According to PBEsol, Pd6NiCr in P4/mmm, no. 123 (remark: not the ground state; doubtful) has a cell volume per atom of 13.8 Å^3/atom.
According to SevenNet-l3i5 (machine-learned potential), Pd2PtCd2S8 in C2/m has a cell volume per atom of 20.7 Å^3/atom.
According to HSE06, ZnAu3Y4 in P4/mmm, no. 123 (-1% (001) biaxial strain) has a cell volume per atom of 22.9 Å^3/atom.
According to PBEsol, Mg2SiGeP2As2 in P1, no. 1 (P1-ordered, unlike-pair fraction 50%) has a cell volume per atom of 22.7 Å^3/atom.